Calculated properties

Task: estimate the HSE06 hybrid DFT result for AuCu (R-3m).
Answer: mean density of states in a window of roughly ±0.2 eV centred on EF 0.245 states/eV per atom, mean Fermi velocity ⟨vF⟩ 13.59 10⁵ m/s and relative energy vs. the I41/amd polymorph 48.50 meV/atom

Q: What does BEEF-vdW give for hexagonal Li2 Ti1 (P6/mmm) (keeping the TiAg2 lattice)?
A: The mean density of states in a window of roughly ±0.2 eV centred on EF is 0.986 states/eV per atom and the mean Fermi velocity ⟨vF⟩ is 2.668 10⁵ m/s.